DFT results

harmonic transition-state theory on optB88-vdW//rev-vdW-DF2 run on reaction Si3H8* → SiH3SiH2SiH2* + H* on Si-terminated CoSi2(111) precovered with 6.3 CH2CHCH2 per nm², simulation cell of 1.12 nm² in the surface plane (remark: the same calculation in rev-vdW-DF2 missed its lab check on clean surfaces' barriers; the surface itself rearranges; the layer rearranges into a higher form than its reference, and a lower one may exist; an adsorbed state may be short-lived; the barrier may be too high, as the path starts above the reactants' lowest state; the search may have missed a lower arrangement of the layer; a lower path may have been missed; only an estimate, as no saddle converged) finished: log10 of the backward rate constant in site⁻¹ s⁻¹ at 300 °C and unit coverages = 12.1